amorphous Ga-Zn oxide (Ga:Zn = 2:1), O atom (neighbours Ga at 1.83 Å (which has 4 O), Ga at 1.87 Å (5 O), Zn at 1.98 Å (4 O)), defect-free, quenched sample 3, 1 eV broadening, energy scale calibrated to ZnO's measured peak | r2SCAN with a full core hole (remark: such values missed their lab check; a learned potential made the glass) | onset of the O K-edge absorption (where the cross-section reaches 0.25 Mb) 532.71 eV | centroid of the O K-edge absorption (over 528 to 548 eV) 538.78 eV | peak energy of the O K-edge absorption (1st of 2 peaks) 534.4 eV | peak energy of the O K-edge absorption (2nd of 2 peaks) 538.2 eV
parallel heterobilayer of MgCl2 on GaS with AbbA CaB stacking, site order bottom to top, uppercase = anion, coherently strained layers | optB86b-vdW (remark: not checked against measurements) | valence band maximum relative to the vacuum above -6.266 eV | conduction band minimum relative to the vacuum above -3.804 eV
the aqueous cleavage of the Al-O bond of Al(OH)2(H2O)-OAl(OH)2(H2O) (a cluster model of Al2O3) by oxalic acid, 3 further explicit waters, etchant at 1 mol/L, a path on which the metal first binds the new group | ωB97M-V/SMD//B3LYP-D4 (remark: this method missed its lab check; includes the metal's uptake of water; the metal may hold too few waters; forms with a further bridge, which can be much lower, were left out) | Gibbs energy of the reactant complex relative to the separated reactants (25 °C) -50.5 kJ/mol | Gibbs energy of the first transition state relative to the separated reactants (Al-O forms, 25 °C) -16.6 kJ/mol | Gibbs energy of the first intermediate relative to the separated reactants (with the bond whole and a new group other than water on the metal, 25 °C) -60.6 kJ/mol | Gibbs energy of the second transition state relative to the separated reactants (Al-O forms, 25 °C) -39.4 kJ/mol
GaN(0001), with three F for every four top Ga atoms, reaction GaBr* + F* + SiBr4(g) → GaBr2* + SiFBr3(g) at a top Ga atom (originally bonded to 3 N and 3 F), 1.40 nm² cell | HSE06-D3(BJ)//r2SCAN+rVV10 (remark: not checked against measurements; a state may be metastable; the polar slab has an unscreened field) | reaction energy of the ligand's uptake -1.23 eV